Relaxed structures from a DFT study of interstitial O near the interface of amorphous Al2O3 on amorphous InGaZn4O7

They can include metastable forms and reference structures, such as a clean host or a free molecule. Learned potentials proposed many of the starting structures, and made any amorphous part.

A periodic cell (Al104Ga22In22O311Zn88, charge +1, net moment 1 μB), relaxed in HSE06:
547
Lattice="11 11 0 -11 11 0 0 0 25.5228" pbc="T T T"
Zn 3.572 4.381 0.033
Al -7.376 12.347 0.009
Al 3.623 12.345 0.025
Zn 3.573 15.389 0.03
Zn 0.554 1.336 0.166
O -2.435 7.764 0.16
Zn 0.559 12.342 0.157
O -5.482 14.875 0.153
O 5.516 14.881 0.161
O -2.439 18.759 0.184
Al -0.31 4.587 0.316
Zn 2.266 6.952 0.319
Zn -5.913 8.643 0.347
Al -0.303 15.587 0.32
Zn 2.253 17.966 0.341
Zn -0.479 7.906 0.409
Zn 5.099 8.635 0.37
Zn -0.476 18.902 0.387
Ga -4.347 11.503 0.477
Ga 6.646 11.497 0.501
In -3.426 5.83 0.647
O -3.992 9.734 0.554
O 7.009 9.729 0.581
In -3.424 16.828 0.648
O -7.799 8.844 0.76
O 3.208 8.832 0.76
O 2.995 5.609 1.415
O -4.997 7.209 1.399
O 6.023 7.196 1.432
Zn -2.385 13.319 1.389
Zn 8.613 13.299 1.409
O 2.994 16.609 1.417
O -7.04 12.862 1.668
O 3.955 12.865 1.685
O -0.575 1.55 1.809
O -0.57 12.571 1.805
O -3.24 3.974 2.044
O -3.235 15.009 2.043
O -0.14 4.48 2.098
O 0.854 7.61 2.092
In -3.266 8.45 2.088
In 7.742 8.451 2.119
O -4.12 12.366 2.082
O 6.864 12.351 2.111
O -0.128 15.481 2.101
O 0.869 18.6 2.075
In -5.282 14.193 2.242
In 5.718 14.193 2.254
Zn 4.457 6.52 2.37
Zn 4.465 17.521 2.358
Zn 1.346 5.71 2.539
O -2.374 6.579 2.53
Zn -8.641 8.898 2.586
Zn 2.36 8.895 2.575
Zn 1.365 16.7 2.558
O -2.29 17.61 2.586
Zn -0.333 10.903 2.739
Zn 10.661 10.9 2.781
O -1.48 9.353 2.937
O -9.345 10.691 3.016
O 1.659 10.688 3.014
Ga -7.952 11.966 3.01
Ga 3.049 11.967 3.025
O -1.488 20.35 2.995
Zn 0.315 2.8 3.134
Zn 0.325 13.807 3.147
O 4.859 4.864 3.288
O 4.859 15.872 3.295
Zn -0.523 7.691 3.523
Zn -0.533 18.661 3.478
In -2.092 4.822 3.621
O -7.215 7.907 3.601
O 3.777 7.911 3.608
O -4.057 9.583 3.615
In -2.077 15.826 3.637
O 6.949 9.549 3.667
O 2.162 2.445 3.759
O -6.625 11.011 3.823
O 4.372 11.011 3.845
Zn -4.707 11.633 3.823
O 2.165 13.437 3.797
Zn 6.286 11.638 3.858
O -5.429 13.518 4.318
O 5.527 13.541 4.35
O 1.923 5.476 4.425
Zn -5.717 8.923 4.419
Zn 5.266 8.927 4.438
O 1.927 16.459 4.449
In 3.389 3.873 4.603
Ga -2.378 9.999 4.577
Ga 8.623 9.982 4.643
In 3.429 14.858 4.611
O -0.823 3.397 4.658
O -0.795 14.44 4.67
Zn -5.258 5.703 4.827
O 10.253 11.146 4.789
O -0.751 11.165 4.753
Zn -5.242 16.699 4.81
O 0.931 19.395 4.811
O 0.897 8.412 4.869
O -1.076 6.322 4.987
Zn 1.038 10.366 5.028
Zn 2.575 7.321 5.056
Zn -9.947 10.355 5.051
O -1.079 17.364 5.09
Zn 2.614 18.301 5.056
O -3.44 5.002 5.276
O -3.425 16.005 5.284
O -3.351 11.404 5.354
O 7.641 11.41 5.361
O -4.669 7.361 5.536
O 6.33 7.345 5.577
In 0.345 4.829 5.709
Zn -6.784 11.439 5.709
Zn 4.183 11.436 5.732
O -2.108 8.64 5.794
In 0.36 15.842 5.76
Ga -2.893 6.849 5.882
Zn 9.381 12.521 5.943
Ga -2.892 17.856 5.926
Zn -1.621 12.483 5.959
O -6.366 15.609 6.027
O -2.117 19.671 5.954
In -4.579 14.176 6.139
O 4.608 15.639 6.075
O -5.957 9.709 6.178
O 5.044 9.718 6.195
O -8.636 11.181 6.197
O 2.325 11.177 6.215
In 6.408 14.206 6.183
In -0.201 18.965 6.526
O 1.743 3.54 6.614
In -0.281 7.969 6.58
O 1.744 14.579 6.706
O 3.19 7.723 6.835
O 3.203 18.694 6.844
Zn -4.416 10.777 6.882
Zn 6.554 10.832 6.896
Zn 1.464 1.63 7
O -5.665 12.431 6.993
O 5.288 12.452 7.004
Zn 1.487 12.652 7.042
O -2.836 13.445 7.144
O 8.142 13.435 7.148
Zn -5.726 8.095 7.207
Zn 5.236 8.093 7.218
O 0.48 6.156 7.376
Zn -8.264 9.564 7.459
Zn 2.704 9.567 7.461
O 0.482 17.174 7.454
O -0.344 1.431 7.594
O -0.335 12.428 7.605
O 0.743 20.378 7.608
O -2.315 6.877 7.707
O 0.736 9.301 7.717
O -2.466 17.845 7.813
Zn 4.613 5.08 7.906
Zn 4.644 16.107 7.971
O -4.822 14.985 8.145
Zn 2.211 6.78 8.195
O 6.211 15.025 8.186
Zn 2.277 17.777 8.251
O -4.276 9.661 8.438
Zn -1.325 2.838 8.548
Ga 1.931 3.803 8.479
O -5.416 6.746 8.529
O 6.687 9.714 8.459
Zn -1.303 13.845 8.547
O 5.501 6.759 8.585
Zn 4.211 12.15 8.604
Zn -6.796 12.174 8.561
Ga 1.936 14.817 8.56
Zn 0.026 10.808 8.659
Zn -3.798 16.544 8.676
Zn 0.032 21.817 8.655
Zn -3.718 5.608 8.808
Zn -4.039 13.322 8.767
Zn 6.958 13.361 8.816
O 3.028 5.138 8.922
Zn -0.785 5.701 8.931
In 8.308 8.615 8.893
O -7.185 10.29 8.92
O 3.771 10.275 8.936
O -8.484 13.089 8.865
O 2.52 13.094 8.898
Zn -0.758 16.719 9.032
In -2.73 8.495 9.059
O 3.084 16.109 9.117
O -2.247 4.456 9.34
O -2.25 15.471 9.296
O 0.351 3.967 9.381
O 0.364 14.993 9.465
O -1.554 10.098 9.661
O 9.472 10.104 9.685
O 2.556 7.612 9.923
O -5.332 12.382 9.913
O 5.66 12.38 9.943
O 2.389 18.703 9.88
Zn -5.332 10.221 10.082
O -2.458 13.04 10.088
O 8.531 13.031 10.076
Zn 5.681 10.172 10.16
O -0.451 7.062 10.261
Zn 4.573 7.106 10.25
O -9.846 10.933 10.259
O 1.112 10.975 10.299
O -3.445 7.094 10.39
Zn -5.465 7.259 10.398
O -0.52 18.046 10.42
In -8.15 9.594 10.695
In 2.791 9.649 10.717
O -3.774 17.36 10.675
Ga -2.495 11.338 10.763
Ga 8.538 11.358 10.817
O -3.296 18.571 10.762
In -8.881 12.652 10.956
In 2.129 12.695 10.992
Ga -2.603 14.711 11.024
Ga -2.606 3.663 11.106
Ga 1.173 7.195 11.07
Ga 1.159 18.24 11.121
O -6.234 8.823 11.24
O 4.689 8.803 11.241
Zn 0.353 4.373 11.332
Zn -0.301 9.867 11.337
Zn 3.493 16.092 11.257
O -3.883 10.409 11.386
O 7.149 10.415 11.426
Ga -5.604 13.401 11.408
Ga 5.38 13.442 11.409
O -4.392 14.803 11.424
O 6.584 14.861 11.38
Zn -0.227 20.929 11.408
O -7.312 14.076 11.476
O 3.683 14.167 11.475
Zn 0.407 15.407 11.46
Zn -1.985 6.944 11.687
O -1.434 4.922 11.832
O -7.525 11.295 11.828
O 3.475 11.326 11.831
O -6.028 6.135 11.95
O -1.431 15.882 11.859
Zn 3.392 4.859 12.021
O 4.823 6.114 12.011
O 1.198 8.786 11.983
O 1.244 19.822 12.047
O 0.73 2.653 12.14
O 1.617 5.726 12.138
O -1.297 11.348 12.143
O 9.803 11.429 12.121
O 1.745 16.739 12.087
Zn -1.695 17.936 12.088
O 0.681 13.625 12.154
O -1.582 8.651 12.6
Zn -4.565 16.316 12.735
Zn -4.519 5.283 12.801
O -1.505 19.732 12.764
O -2.522 2.636 12.913
Zn -6.228 7.85 12.988
Zn 4.753 7.87 12.996
Zn -3.241 9.595 13.017
Ga -0.805 12.834 13.045
Ga -0.804 1.947 13.096
Zn 7.777 9.595 13.053
O -2.441 13.743 13.077
O -5.365 12.604 13.168
O 5.602 12.64 13.168
Al -6.902 11.521 13.43
Al 4.083 11.542 13.444
O -2.988 6.242 13.618
O -2.992 17.187 13.644
Zn 0.036 8.625 13.666
Zn -1.338 5.271 13.781
Zn -1.735 15.748 13.819
Zn 0.152 19.674 13.758
O 2.975 7.539 13.885
O 3.072 18.543 13.912
Zn 1.553 2.708 14.145
O 2.797 4.471 14.145
Al 1.926 6.105 14.081
O -4.605 8.349 14.113
O 6.373 8.336 14.095
Ga 7.124 13.408 14.134
Zn 4.312 14.23 14.115
Al 2.038 17.088 14.075
O 0.17 6.743 14.219
Ga -3.89 13.376 14.163
Zn 1.521 13.761 14.185
Zn -6.637 14.175 14.237
O -7.828 12.662 14.297
O 3.124 12.67 14.275
O 2.781 15.449 14.261
O 0.345 17.81 14.26
O 0.179 1.264 14.426
O -0.368 3.798 14.397
O -6.725 9.997 14.358
O 4.231 9.987 14.35
O -4.795 15.061 14.36
O 6.21 15.06 14.358
O 0.135 12.291 14.451
O -0.236 14.94 14.49
O -3.742 10.674 14.621
O 7.228 10.654 14.629
O 1.249 9.671 14.818
O -9.649 9.731 14.875
Al -3.392 7.319 14.983
Al -8.082 8.93 14.977
Al 2.853 8.925 14.953
Al -3.426 18.312 14.991
Al -5.162 9.783 15.257
Al 5.803 9.779 15.264
Al -10.602 11.045 15.593
Al 0.378 11.033 15.568
O -1.901 7.833 15.849
O -3.194 12.899 15.828
O 7.826 12.889 15.785
O 1.709 5.945 15.936
O -2.001 18.853 15.885
O 4.313 5.703 16.023
Al 0.09 6.76 16.032
O -1.268 10.439 15.983
O 9.749 10.433 15.97
Al -2.855 11.194 16.024
Al 8.156 11.181 15.997
O 4.392 16.693 16.041
O 1.867 16.996 16.038
Al 0.244 17.747 16.04
Al -0.199 3.838 16.123
Al -5.098 15.806 16.077
Al 5.925 15.774 16.066
O 1.539 3.27 16.248
Al 2.938 4.489 16.166
O 4.613 14.232 16.174
O -6.374 14.264 16.224
Al -0.118 14.903 16.206
Al 3.019 15.432 16.175
O -4.256 17.413 16.219
O -4.123 6.373 16.254
O 1.567 14.262 16.313
O -0.938 5.444 16.591
O -7.78 8.407 16.618
O 3.17 8.39 16.59
O -5.63 11.185 16.569
O 5.341 11.171 16.565
O -4.622 8.902 16.703
O 6.335 8.905 16.709
O -0.821 16.51 16.698
O -3.609 4.15 16.996
Al -1.249 8.989 16.99
O -3.553 15.217 16.971
O 0.362 19.234 17.045
Al -1.254 19.973 16.976
O 0.345 8.206 17.072
O -10.094 11.591 17.099
O 0.927 11.557 17.069
Al 4.866 12.782 17.139
O -1.114 2.912 17.239
Al -6.114 12.791 17.169
O -1.112 13.979 17.258
Al 3.514 17.495 17.417
Al 1.649 2.035 17.544
Al -2.483 5.388 17.541
Al 3.562 6.514 17.457
Al 7.992 13.547 17.528
Al -2.991 13.601 17.533
Al 1.654 13 17.561
Al -2.367 16.368 17.604
O 7.754 10.989 17.733
Al -4.577 7.469 17.811
Al 6.448 7.46 17.795
Al 1.925 8.65 17.84
O -3.245 10.971 17.753
Al 1.94 19.656 17.835
O 3.057 4.768 17.943
Al -4.903 10.245 17.984
Al 6.095 10.24 17.981
O -7.69 12.546 17.955
O 3.314 12.527 17.968
O 3.117 15.727 17.964
O 6.194 13.327 18.229
O -4.78 13.378 18.233
O -5.975 6.582 18.453
O 5.058 6.555 18.46
O -3.224 6.613 18.594
O 2.444 7.21 18.642
O -3.197 17.597 18.57
O 2.414 18.196 18.632
O -1.49 9.429 18.688
O -1.494 20.432 18.679
O -8.772 10.039 18.841
O 2.223 10.036 18.841
O 1.117 2.978 18.929
O -2.158 12.888 19.049
O 1.118 13.94 18.951
Al -0.787 3.092 19.089
O -1.841 4.578 19.092
O -5.012 8.833 19.086
O 6.013 8.816 19.09
O 8.824 12.894 19.066
Al -0.769 14.078 19.119
Al -2.042 11.133 19.241
Al 8.959 11.137 19.237
O -1.826 15.565 19.158
O 5.103 11.117 19.333
O -5.895 11.158 19.313
Al -7.661 11.341 19.252
Al 3.346 11.327 19.262
Al 2.521 4.208 19.501
Al 2.535 15.192 19.51
Al -5.238 14.117 19.745
Al 5.755 14.1 19.73
O -4.544 4.695 20.062
O 1.145 5.313 20.08
Al -5.804 5.933 20.082
Al 5.205 5.94 20.107
Al -0.977 8.497 20.076
O -7.037 14.13 20.106
O 3.962 14.105 20.123
O -4.533 15.707 20.086
O 1.144 16.294 20.074
Al -0.986 19.511 20.077
Al -2.813 5.628 20.156
O 0.748 8.412 20.157
Al -2.82 16.638 20.178
O 0.738 19.416 20.16
Al 2.039 6.969 20.344
O -0.31 11.251 20.272
O 10.685 11.253 20.269
Al 2.028 17.961 20.336
Al -9.811 10.15 20.422
Al 1.191 10.147 20.427
O -1.644 6.988 20.475
O -1.668 18.009 20.481
O 3.58 5.589 20.645
Al -5.952 8.64 20.571
Al 5.065 8.649 20.575
O -3.229 10.823 20.559
O 7.777 10.818 20.562
O 3.579 16.574 20.645
O -8.543 11.425 20.787
O 2.463 11.412 20.796
O -0.462 3.035 20.931
Al 6.124 11.343 20.858
Al -4.883 11.351 20.855
O -7.678 8.332 20.977
O 3.336 8.339 20.982
O -0.457 14.024 20.956
O -5.14 7.159 21.194
O 5.87 7.165 21.208
O -5.089 13.072 21.158
O 5.925 13.064 21.154
Al 0.573 4.366 21.416
Al 0.575 15.364 21.423
O -1.473 9.187 21.646
O -5.699 9.997 21.646
Al -0.25 1.435 21.661
O 5.319 9.99 21.666
Al -0.24 12.423 21.674
O -1.47 20.195 21.659
Al -6.74 13.638 21.847
Al 4.284 13.625 21.853
O 2.193 3.77 22.037
O -2.629 5.551 22.025
O 2.187 14.767 22.043
O -2.629 16.564 22.042
O 1.848 6.647 22.142
O 1.842 17.64 22.137
Al -1.968 7.296 22.191
Al -2.582 10.492 22.224
Al 8.418 10.497 22.233
Al -1.967 18.306 22.203
O -10.042 10.081 22.363
O 0.958 10.075 22.365
Al 3.288 5.341 22.51
O -1.753 12.13 22.524
O 9.247 12.137 22.531
Al 3.289 16.333 22.506
Al -8.646 11.325 22.576
Al 2.362 11.318 22.582
Al -8.013 8.066 22.742
Al 2.991 8.073 22.746
O 3.973 12.147 22.779
O -7.039 12.155 22.771
O -6.282 15.086 22.817
O 4.719 15.076 22.824
O 1.072 1.625 22.922
O 1.082 12.613 22.937
O -0.209 4.818 22.955
O -3.362 7.931 23.006
O 7.641 7.936 23.025
O -4.153 11.323 22.987
O 6.851 11.323 23.002
O -0.212 15.825 22.956
Al -5.02 7.214 23.079
Al 5.983 7.222 23.093
O -6.783 6.823 23.163
O 4.219 6.83 23.172
Al -2.042 4.586 23.335
O -0.56 7.495 23.273
Al -2.035 15.587 23.339
O -0.557 18.5 23.282
Al -0.378 9.31 23.365
Al -5.926 10.566 23.37
Al 5.08 10.569 23.384
O -3.437 14.386 23.392
O 7.561 14.381 23.402
Al -0.377 20.317 23.363
O -7.734 9.848 23.475
O 3.268 9.848 23.484
Al -3.096 12.665 23.532
Al 7.906 12.663 23.549
Al 0.821 6.359 23.642
Al 0.826 17.357 23.642
Al 1.644 3.27 23.758
Al 1.654 14.268 23.761
O -2.028 9.948 23.888
O 8.972 9.952 23.901
Al -4.952 15.218 23.995
Al 6.047 15.216 24.002
O 2.281 5.096 24.084
O -5.241 8.87 24.072
O 5.763 8.871 24.094
O 2.285 16.092 24.085
O -4.461 5.877 24.213
O 1.938 7.878 24.207
O -4.465 16.88 24.223
O 1.942 18.873 24.208
Al -3.295 8.892 24.54
Al 7.707 8.896 24.557
O -7.989 13.738 24.748
O 3.012 13.733 24.76
Al -8.876 9.574 24.986
Al 2.123 9.572 24.993
O 0.391 3.164 25.082
O -1.921 4.749 25.113
O 0.302 9.543 25.078
O -5.946 11.411 25.066
O 5.052 11.407 25.083
O 0.392 14.167 25.076
O -1.919 15.745 25.119
O 0.303 20.544 25.076
O -2.977 12.481 25.253
O 8.013 12.474 25.272
O 0.354 6.155 25.413
O 0.353 17.152 25.409
O -8.822 11.322 25.486
O 2.18 11.316 25.504
